Formula, Symmetry, System, Theory, Remark, Result
InF3(01-12), -, "ligand transfer F* + GaCl3 → Cl* + GaFCl2, which hands Cl to a top In atom (originally bonded to 6 F), 1.17 nm² cell", transition-state theory on ωB97M-V//r2SCAN+rVV10, r2SCAN+rVV10 missed its lab check on barriers; a higher saddle may lie on the way; the products lie above the transition state, "log10 of the rate constant of crossing the barrier in s⁻¹ (from the adsorbed state, 150 °C) 2.8; log10 of the rate constant of crossing the barrier in s⁻¹ (from the adsorbed state, 250 °C) 4.5; log10 of the rate constant of crossing the barrier in s⁻¹ (from the adsorbed state, 350 °C) 5.7"
amorphous In-Ga oxide (In:Ga = 1:5), -, "mean spectrum of 8 random O atoms, defect-free, quenched sample 6, 1 eV broadening, energy scale calibrated to ZnO's measured peak", r2SCAN with half a core hole, not checked against measurements; a learned potential made the glass, peak cross-section of the O K-edge absorption (the only peak) 1.08 Mb
gaseous B(NHMe)3, -, name: tris(methylamino)borane, binary-encounter-Bethe (BEB) theory on G0W0 levels//ωB97X-D3(BJ), not checked against measurements, electron energy at the peak of the ionization cross section 74 eV
In-Ga-O in the amorphous phase (In:Ga at. ratio 1:2), -, "Ga atom (neighbours O at 1.86, 1.89 and 1.92 Å; nearest metal Ga at 3.03 Å; 1.66 Å from the defect) with the most spin in its sphere at an O vacancy with one H 3.7 Å away (charge 0; as H on metal; the missing O was bonded to 3 Ga; the metals nearest to the vacant site are Ga at 1.7 Å, In at 2.2 Å, In at 2.3 Å, In at 3.0 Å and Ga at 3.4 Å)", r²SCAN, a learned potential made the glass; this form is never the stable one in HSE06, net s spin on the atom (in its PAW sphere) 0.102 electrons; net p spin on the atom (in its PAW sphere) 0.097 electrons; net d spin on the atom (in its PAW sphere) 0.006 electrons
"HCl attack on the Hf-O bond of the cluster Hf(OH)3-OAl(OH)2(H2O) representing doped or mixed HfO2, aqueous phase", -, "1 M pre-complexed etchant, +3 explicit H2O, direct reaction, no adduct formed", r2SCAN-D4/SMD//B3LYP-D4, "this method missed its lab check; includes the metal's uptake of water; the metal may hold too few waters; forms with a further bridge, which can be much lower, were left out", "Gibbs energy of the reactant complex relative to the separated reactants (25 °C) -94.3 kJ/mol; Gibbs energy of the transition state relative to the separated reactants (Hf-Cl forms and Hf-O breaks, 25 °C) -47.2 kJ/mol; Gibbs energy of the product complex relative to the separated reactants (25 °C) -92.9 kJ/mol"
polar orthorhombic Hf0.5Zr0.5O2 (No. 29) with 1.56% of the anions replaced by C and 1.56% of the O sites vacant to balance charge, -, "no applied stress, random alloy modelled by one Hf16Zr16CO62 SQS, single-domain, axis convention: 1 the longest axis, 3 parallel to P on the fluorite-referenced branch", r²SCAN, not checked against measurements, piezoelectric constant e33 -0.99 C/m²; piezoelectric constant e31 -1.62 C/m²; piezoelectric constant e32 -1.38 C/m²; piezoelectric constant e15 -0.22 C/m²; piezoelectric constant e24 0.78 C/m²
reaction SiH4* → SiH3* + H* on Si-terminated tetragonal MoSi2(112) precovered with 9.7 CO per nm², -, slab cell with a surface area of 1.24 nm², harmonic transition-state theory on rev-vdW-DF2, this method missed its lab check on clean surfaces' barriers; the surface itself rearranges; an adsorbed state may be short-lived; the layer has a lower arrangement that the search missed; may include a further rebuilding of the surface, log10 of the forward rate constant in s⁻¹ (200 °C) -20.4; log10 of the forward rate constant in s⁻¹ (300 °C) -14.8; log10 of the forward rate constant in s⁻¹ (400 °C) -10.9
first transition state in the aqueous cleavage of the Ti-O bond of TiF3-OSi(OH)3 (a cluster model of a silicate of Ti) by HF, -, "3 further explicit waters, etchant at 1 mol/L, a path on which the metal first binds the new group; at this point: Ti-F forms and H transfer", ωB97M-V/SMD//B3LYP-D4, -, Ti-O Wiberg bond order (bond to the leaving group) 0.92; intrinsic atomic orbital charge on the central Ti 1.65 e; intrinsic atomic orbital charge on the leaving O -0.88 e; Ti-F Wiberg bond order (forming bond) 0.05
ordered Hf0.5Zr0.5O2, "Pc, monoclinic", "vacancy on the O sublattice complexed with an Y-for-Hf substitution, polar orthorhombic phase, Hf and Zr in alternate (001) planes, charge 0, spin 1/2, on the O site with 2 Hf and 1 Zr at a mean 2.11 Å, about C1 symmetry, nucleus: O with 1 Hf at 2.00 Å, 1 Zr at 2.12 Å and 1 Y at 2.24 Å, 3.17 Å from the atom with the most spin", r2SCAN on HSE06 geometries, in a test radical the isotropic part was over 25% off the all-electron value, isotropic ¹⁷O hyperfine coupling a -9.03 MHz; axial ¹⁷O hyperfine coupling b (A∥ = a + 2b) -2.30 MHz
zinc-blende AlAs, F-43m, "Al on As's site, net spin 2 μB at charge 0 and 1 μB at charge -1", r2SCAN + one-dimensional multiphonon theory with HSE06 coupling, "from an extrapolated curve; other routes probably dominate; such values missed their lab check badly, and real capture can be far faster", direct multiphonon capture cross-section at 300 K (electron capture at charge 0) 1.8e-20 cm²; direct multiphonon capture cross-section at 300 K (hole capture at charge -1) 8.3e-20 cm²
decomposition of chemisorbed or physisorbed CH3NC(CH3)NCH2 to surface-bound CH3NC(CH3)NCH and H on Al/Ru-terminated RuAl(110), -, -, optB88-vdW//rev-vdW-DF2, the same calculation in rev-vdW-DF2 missed its lab check, activation barrier from the adsorbed reactant 0.10 eV; energy of the transition state relative to the gas-phase reactant -2.94 eV
triclinic ordered GeSe0.75S0.25, "P-1, triclinic", "Mn-for-Ge substitution, ordered alloy, site 2i, nearest neighbors S ×1 and Se ×2, mean distance 2.53 Å, μ set to pure-element values", rev-vdW-DF2 with HSE06 band edges, not checked against measurements, formation energy with Fermi level in mid gap 0.22 eV; most stable charge with Fermi level in mid gap 0.00 e
monoclinic zirconium dioxide, -, "N-for-O substitution, on O bonded to 3 Zr at 2.09 Å on average, magnetization 1 μB per cell at charge +4 and 0 μB per cell at charge +3, not the lowest-energy form at charge +3", r²SCAN, it has rearranged away from the named sites; one charge is never the lowest (negative U), mass-weighted displacement ΔQ between the charge states (+4/+3) 2.71 amu^½ Å; largest displacement of an atom between the charge states (+4/+3) 0.32 Å
reaction CH2CH* → CH2C* + H* on Al-terminated D023-ZrAl3(110), -, -, RPBE//rev-vdW-DF2, -, activation barrier from the adsorbed reactant 1.01 eV
W(110) clean surface, -, "reaction NMe2* → MeN=CH2* + H* (ligand's decomposition on a metal; following HNMe2 → NMe2* + H), in-plane supercell area 1.13 nm²", r2SCAN+rVV10, -, activation barrier 0.50 eV; reverse barrier 1.49 eV
aluminum nitride (AlN), -, "Ir-for-Al substitution, net magnetization 1 μB (q = +1), 2 μB (q = 0)", r²SCAN, such energies were too low in their lab check, vertical emission energy if radiative (electron capture at charge +1) 2.38 eV; vertical photoionization energy (electron release from charge 0) 3.71 eV; vertical emission energy if radiative (hole capture at charge 0) 1.20 eV; vertical photoionization energy (hole release from charge +1) 2.53 eV
reaction Ru(EtCp)2* → Ru(EtCp)* + (EtCp)* on Ru(10-15) precovered with 1.2 (EtCp) per nm², -, slab cell with a surface area of 1.69 nm², harmonic transition-state theory on r2SCAN+rVV10//rev-vdW-DF2, "the same calculation in rev-vdW-DF2 missed its lab check on clean surfaces' barriers; an adsorbate's ring lies on the surface, and has nearly left its metal; an adsorbed state may be short-lived; the barrier may be far too high, as the path may not begin at the reactant's lowest pose; may be too fast, as any rise to the separated fragments isn't counted", log10 of the forward rate constant in s⁻¹ (200 °C) 8.7; log10 of the forward rate constant in s⁻¹ (300 °C) 9.4; log10 of the forward rate constant in s⁻¹ (400 °C) 9.9
OH adsorbed on Rh(111) precovered with 1.9 (MeCp) per nm², -, 1.57 nm² cell, r2SCAN+rVV10//rev-vdW-DF2, the same calculation in rev-vdW-DF2 missed its lab check on clean surfaces; the slab's lower magnetic state isn't used; the clean surface's cell may differ in width, change in adsorption energy from the clean surface (positive if weaker) 0.03 eV
cubic ruthenium monosilicide (RuSi), "Pm-3m, cubic", "Au-for-Si substitution, Δμi ≤ 0 and vacancy E_f ≥ 0 as the only bounds on the rich limits, no limits from other compounds", r²SCAN, not checked against measurements; may not be converged with the cell's size, "solution energy (Ru-rich, Au from bulk Au) 2.46 eV; solution energy (Si-rich, Au from bulk Au) 2.73 eV"
a-In–Ga–Zn–O with cation ratio In:Ga:Zn = 4:1:1, -, "Zn atom (neighbours O at 1.82, 1.90 and 1.92 Å; nearest metal In at 3.01 Å; 2.4 Å from the defect) at an O vacancy (charge +2; the missing O was bonded to 2 In and 1 Zn; nearest metals In at 2.3 Å, Zn at 2.4 Å, In at 2.6 Å, Zn at 2.9 Å and In at 3.1 Å)", r2SCAN ΔSCF, "not checked against measurements; a learned potential made the glass; without the cell's charged background, about 0.2 eV higher per unit of positive charge", core-level Zn 2p binding-energy shift (relative to its element's mean in the defect-free film) 0.59 eV
gas-phase proton-transfer reaction ScClF2 + HF → ScF3 + HCl, -, -, ωB97X-D3(BJ), -, Sc-Cl distance (reacting bond in the first reactant) 2.30 Å; Sc-Cl Mayer bond order (reacting bond in the first reactant) 1.00; Hirshfeld charge on the Sc in the first reactant 0.90 e; H-F distance (reacting bond in the second reactant) 0.93 Å; H-F Mayer bond order (reacting bond in the second reactant) 0.97
amorphous Ga-Zn oxide (Ga:Zn = 5:1), -, "Ga atom (bonded to 5 O at 1.88 to 2.02 Å) (the higher in coupling of 2 such), defect-free, quenched sample 8", HSE06 on r2SCAN geometries, such values missed their lab check; a learned potential made the glass, quadrupole coupling C_Q of ⁷¹Ga 28.6 MHz
tetragonal iridium dioxide (IrO2), "P42/mnm, tetragonal", "rutile-type, [001] shear of (010) planes, otherwise stress-free", GGA-PBEsol, -, true shear stress (at 1.4% shear strain) 1.57 GPa; true shear stress (at 3.5% shear strain) 3.94 GPa; true shear stress (at 7% shear strain) 7.90 GPa; true shear stress (at 10.5% shear strain) 11.9 GPa; true shear stress (at 14% shear strain) 16.0 GPa; true shear stress (at 17.5% shear strain) 20.1 GPa
Cr-doped Ir Σ5 (310)[001] symmetric tilt grain boundary (fcc), -, one solute per 0.94 nm² of boundary area, GGA-PBEsol, the same calculation in r2SCAN missed its lab check, segregation energy from a substitutional site in bulk Ir (negative if bound) (most stable site) -0.16 eV